When tetragonal Rh$_2$CoSb is calculated with r2SCAN, the formation energy is -0.24 eV per atom. When TaNCl [#59] is calculated with r2SCAN, the formation energy is -1.37 eV per atom. We ran HSEsol on rock-salt copper monobromide and found that its formation energy is -0.34 eV per atom. Experimentally, CuBr (F-43m) has a formation enthalpy of -104.6 kJ/mol, or -0.5421 eV/atom (298 K). We ran r2SCAN on PbBiO$_4$ [#65] and found that its formation energy is -0.99 eV per atom. When Au$_2$O$_3$ (digold trioxide) [#43] is calculated with PBE, the formation energy is -0.07 eV per atom. As measured, it has a formation enthalpy of -3 kcal/mol. We ran r2SCAN on LiMnO(SO4) [Cc] and found that its formation energy is -1.86 eV per atom. We ran r²SCANh on Cs2TeO3 [P3m1] and found that its formation energy is -1.51 eV per atom. We ran r²SCAN+rVV10 on Na$_2$BaBi$_2$O$_5$ [#1] and found that its formation energy is -1.78 eV per atom. When Cs3SrAlSn3 [Cmc21] is calculated with r2SCAN, the formation energy is -0.35 eV per atom. We ran r²SCAN+rVV10 on LaLuS$_3$ [#63] and found that its formation energy is -2.47 eV per atom. We ran rev-vdW-DF2 on PbFCl-type calcium fluoride bromide and found that its formation energy is -3.13 eV per atom. We ran r2SCAN on MgCd$_3$B$_4$O$_{10}$ [#1] and found that its formation energy is -2.23 eV per atom.